Simulation summary

| Crystal | Symmetry | Functional | Remark | Result |
|---|---|---|---|---|
| AlInN2 | P3m1, no. 156 | PBE | - | volume 13 Å³/atom |
| Al3SbAs2 | I-4m2, no. 119 | LDA | doubtful | electron effective mass 0.33 m_e |